An In atom (bonded to 3 N, and to 2 O of the surface) of intact adsorbed In(NMe2)3 on bare amorphous InGaZnO4 (coverage 0.86 per nm²) was studied in r²SCAN ΔSCF on r²SCAN+rVV10 geometries (remark: not checked against measurements; one small patch, and a learned potential made the glass), where its core-level In 3d5/2 binding-energy shift (relative to In bonded to 3 N in gaseous In(NMe2)3) equals 0.60 eV, its initial-state part of the In 3d5/2 shift (relative to In bonded to 3 N in gaseous In(NMe2)3) equals 1.65 eV and its final-state (screening) part of the In 3d5/2 shift (relative to In bonded to 3 N in gaseous In(NMe2)3) equals -1.05 eV.